{"compound": "sulvanite copper tantalum telluride", "system": "neutral V_Te center, Te-rich growth conditions", "method": "HSE06", "ΔE_f [eV]": 3.8}